Zn2SiO4 (I-42m, #121), +0.5% uniaxial strain along [001] | HSE06+BSE | refractive index at λ = 589 nm from the Bethe–Salpeter equation: 1.822 [experiment: unstrained Zn2SiO4 (willemite, R-3): refractive index = 1.691 (at 589 nm)]
Ba2PSbO6 (Fm-3m, #225) | HSE06+BSE | refractive index at λ = 589 nm from the Bethe–Salpeter equation: 2.460
rock-salt CaO (Fm-3m), +3.6% shear strain between [110] and [001] | HSE06+BSE | refractive index at λ = 589 nm from the Bethe–Salpeter equation: 2.057 [experiment: unstrained CaO (lime, Fm-3m): refractive index = 1.84 (average index)]
CsSnCO3F (P-6m2, #187) | HSE06+BSE | refractive index at λ = 589 nm from the Bethe–Salpeter equation: 2.212
β-Ga2O3 (C2/m), +2% biaxial strain in the (001) plane | HSE06+BSE | refractive index at λ = 589 nm from the Bethe–Salpeter equation: 1.999 [experiment: unstrained Ga2O3 (C2/m): refractive index = 1.84 (single crystal, at 980 nm, lower of two values)]
SbScO3 (R3m, #160) | HSE06+BSE | refractive index at λ = 589 nm from the Bethe–Salpeter equation: 2.273
GaGeIO6 (P312, #149) | G0W0+BSE | refractive index at λ = 589 nm from the Bethe–Salpeter equation: 2.427
wurtzite MgSe (P63mc, #186) | HSE06+BSE | refractive index at λ = 589 nm from the Bethe–Salpeter equation: 2.438 [experiment: MgSe (phase not stated): refractive index = 2.44 (at 589 nm)]
Mg2SnSiN4 (I-42m, #121), -4.5% uniaxial strain along [100] | HSE06+BSE | refractive index at λ = 589 nm from the Bethe–Salpeter equation: 2.322
KLiZnSe2 (I-4m2) | HSE06+BSE | refractive index at λ = 589 nm from the Bethe–Salpeter equation: 2.574
BiGaSO6 (P312) | HSE06+BSE | refractive index at λ = 589 nm from the Bethe–Salpeter equation: 2.276
TlF (P4/nmm, #129), at 1 GPa | HSE06+BSE | refractive index at λ = 589 nm from the Bethe–Salpeter equation: 2.656 [experiment: TlF (Pbcm) at ambient pressure: refractive index = 2.055 (at 589 nm)]
Hf4N4SO (Cmmm, #65) | HSE06+BSE | refractive index at λ = 589 nm from the Bethe–Salpeter equation: 2.599
BiSO3F (P21/m) | G0W0+BSE | refractive index at λ = 589 nm from the Bethe–Salpeter equation: 1.937
Cs3FI2 (P-3m1), on the lattice of Cs3FBr2 | HSE06+BSE | refractive index at λ = 589 nm from the Bethe–Salpeter equation: 1.907
rhombohedral LaAlO3 (R-3c, #167) | HSE06+BSE | refractive index at λ = 589 nm from the Bethe–Salpeter equation: 2.146 [experiment: refractive index = 2 (single crystal, at 611 nm)]
MgGeN2 (R-3m, #166), -3% biaxial strain in the (10-10) plane, other dimensions held | HSE06+BSE | refractive index at λ = 589 nm from the Bethe–Salpeter equation: 2.425
Ba3SiO5 (P-43m, #215) | G0W0+BSE | refractive index at λ = 589 nm from the Bethe–Salpeter equation: 1.906
AcScTeO6 (P312, #149) | HSE06+BSE | refractive index at λ = 589 nm from the Bethe–Salpeter equation: 2.013
LaScIn2O6 (R-3, #148), +1.6% uniaxial strain along [11-20] | HSE06+BSE | refractive index at λ = 589 nm from the Bethe–Salpeter equation: 2.059
MgY2SiO6 (R-3) | HSE06+BSE | refractive index at λ = 589 nm from the Bethe–Salpeter equation: 2.077
MgGeO3 (C2/m, #12) | G0W0+BSE | refractive index at λ = 589 nm from the Bethe–Salpeter equation: 1.773 [experiment: MgGeO3 (phase not stated): refractive index = 1.755 (at 589 nm, middle principal value)]
MgYGaO4 (Imma, #74) | G0W0+BSE | refractive index at λ = 589 nm from the Bethe–Salpeter equation: 1.914
Li3ClI2 (Imm2, #44), -1.5% biaxial strain in the (001) plane | HSE06+BSE | refractive index at λ = 589 nm from the Bethe–Salpeter equation: 1.987